* oxygen vacancy in amorphous indium–zinc oxide (In:Zn atomic ratio 2:1), 168-atom sample no. 8: DD-PBE0 + transition-state theory with r2SCAN prefactors (remark: a learned potential made the glass; not checked against measurements; corrected for the glass's own relaxation) log10 of the diffusion pre-exponential factor D0 in cm²/s, charge state +2, 100 to 400 °C 0.8